We ran HISS on RuCo₅ (Cmmm) (remark: doubtful: the cell isn't fully relaxed) and found that its calculated electronic band gap is 0.00 eV.
When AlIn5Sb6 (P31m) is calculated with B1WC, the calculated electronic band gap is 0.64 eV.